First-principles data

When RbKCdO2 (I4mm, No. 107) is calculated with GGA-PBEsol (remark: without LO-TO splitting), the highest zone-center phonon is 630 cm-1.

We ran WC on VAgAl2 (P4/mmm, No. 123) (remark: doubtful) and found that its mean Fermi velocity is 3.796 10⁵ m/s.

When InGa5BAs7 (R3m, No. 160) (-1.5% uniaxial strain parallel to [0001]) is calculated with r2SCAN+rVV10, the volume is 21.8 Å³/atom.

When InAl4N3As2 (R3m, No. 160) is calculated with MACE-MPA-0 (machine-learned potential), the shear modulus (Hill average) is 35.78 GPa, the Young's modulus (Hill average) is 96.60 GPa, the elastic constant C11 is 145.8 GPa, the elastic constant C12 is 79.74 GPa, the elastic constant C13 is 77.96 GPa and the elastic constant C33 is 216.8 GPa.

When ordered Sn0.25Ge0.75O2 (R-3, No. 148) is calculated with HSE (remark: doubtful: the cell and its end members may not have kept one structure), the energy of mixing from SnO2 and GeO2 in the Pa-3 structure is -11.37 meV/atom.

We ran GFN1-xTB (tight binding) on ordered AlP0.25As0.5Sb0.25 (P-42m, No. 111) and found that its volume is 22.4 Å³/atom.

When Hf3VO8 (Immm, No. 71) is calculated with r²SCAN, the mean distance from Hf to its 6 nearest neighbours is 2.080 Å.

When ordered AlP0.2As0.4Sb0.4 (Imm2, No. 44) is calculated with HSE (remark: doubtful), the electron effective mass is 0.34 m_e.

When aluminum arsenide is calculated with GGA-PBEsol, the mean electronic relative permittivity is 9.514, the long-wavelength refractive index (mean over directions) is 3.084 and the birefringence (extraordinary less ordinary index) is 0.000. In experiments on it, the electronic permittivity is 8.2 (zinc-blende) and the refractive index is 3.2 (sphalerite, at 540 nm).

We ran GGA-PBEsol on In2AlNAs2 (I-4m2) (+1% biaxial strain in the (001) plane) and found that its lowest optical phonon at the zone centre (negative if imaginary) is 61.08 cm⁻¹.

We ran PET-OMAD-S (machine-learned potential) on ordered CuSn0.5Ge0.5P2 (I-4, No. 82) (remark: without LO-TO splitting) and found that its highest zone-center phonon is 349 cm-1.

When FeIr3 (P4/mmm, No. 123) (ε_biax = +3.6% in the (110) plane) is calculated with TM, the density of states within about 0.4 eV of the Fermi level is 1.086 states/eV per atom, the largest spin moment on one atom is 2.874 μB, the energy relative to the unstrained cell is 68.03 meV/atom and the mean in-plane stress, positive in tension is 20.80 GPa.

We ran r²SCAN on magnesium aluminum oxide spinel and found that its calculated band gap is 6.23 eV.

We ran GGA-PBEsol on TaMo8 (I4/mmm, No. 139) (+2.25% shear, axes [001] and [100]) and found that its calculated band gap is 0.00 eV.

When Mg2LaNbO6 (R3, No. 146) is calculated with WC (remark: doubtful: it includes the strain energy of another functional's geometry), the formation energy is -3.02 eV/atom.

When Cu5Ge (R32, No. 155) (ε_biax = +1.6% in the (0001) plane) is calculated with WC, the density of states within about 0.2 eV of the Fermi level is 0.300 states/eV per atom.

When AgSn2P3 (Cc, No. 9) is calculated with PET-OMat-S (machine-learned potential), the shear modulus (Hill average) is 24.16 GPa, the Young's modulus (Hill average) is 63.43 GPa, the Poisson's ratio (Hill average) is 0.312, the longitudinal speed of sound in a polycrystal is 4.313 km/s, the transverse speed of sound in a polycrystal is 2.253 km/s and the elastic Debye temperature is 255.0 K.

We ran GGA-PBEsol on CsKNaSb (P-3m1) (-4.5% uniaxial strain along [11-20]) (remark: without LO-TO splitting) and found that its highest zone-center phonon is 168 cm-1.

When PrAlO3 (R-3c) is calculated with PBEsol+SOC, the density of states within about 0.2 eV of the Fermi level is 1.569 states/eV per atom, the largest spin moment on one atom is 1.851 μB and the largest orbital moment on one atom, in size is 1.698 μB.

When HfRuSi (Pnma, No. 62) is calculated with PET-OMAD-S (machine-learned potential), the formation energy is -0.94 eV/atom.

When Ag3AuS2 (R-3m, No. 166) is calculated with DFT-LDA (remark: doubtful: it includes the strain energy of another functional's geometry), the formation energy is 0.08 eV/atom.

When MgPbCdO2ICl (Cm, No. 8) is calculated with r²SCAN (remark: doubtful), the electron effective mass is 0.68 m_e.

When ordered Mg0.5Cd0.25Hg0.25Te (P3m1, No. 156) ((0001)-plane biaxial strain: +2%, cell clamped out of plane) is calculated with r²SCAN (remark: without LO-TO splitting), the highest zone-center phonon is 254 cm-1.

When AgFeI4 (I-4) is calculated with MACE-MPA-0 (machine-learned potential) (remark: not the ground state), the volume is 42.7 Å³/atom.